Calculated properties

At the r2SCAN+U level, nickel scandium oxide (Ni2Sc2O7) (Fd-3m, #227) (at T = 600 K) shows a cutoff frequency for 50% of the phonon heat transport in 100 nm grains of 105 cm^-1 and a cutoff frequency for 90% of the phonon heat transport in 100 nm grains of 430 cm^-1.
At the r2SCAN + spin-orbit coupling level, electron transport in CuH10C10P2O2I (C2, #5) shows a Seebeck coefficient S at T = 900 K and doping concentration 1e+18 cm⁻³ of -749 uV/K, a Seebeck coefficient S at T = 900 K and doping concentration 1e+19 cm⁻³ of -551 uV/K, a Seebeck coefficient S at T = 900 K and doping concentration 1e+20 cm⁻³ of -352 uV/K and a Seebeck coefficient S at T = 900 K and doping concentration 1e+21 cm⁻³ of -152 uV/K.
According to r2SCAN meta-GGA, Ni3Si (Pm-3m) has a Raman efficiency (strongest line) of 0 ×10⁻⁹ per cm per sr and a combined scattering efficiency of all Raman-active modes of 0 ×10⁻⁹ per cm per sr.
According to r2SCAN meta-GGA, D022 VAl3 (I4/mmm) has an αV/3 at room temperature of 9.3 10⁻⁶/K, a mean αL (300–1000 K) of 10.5 10⁻⁶/K, an αL (full QHA, 300 K) of 9.6 10⁻⁶/K, an electronic contribution to the thermal expansion coefficient of 0.1 10⁻⁶/K, a mean Gruneisen coefficient γ(300 K) of 1.47 and a thermal pressure slope αV·KT at room temperature of 3.6 MPa/K.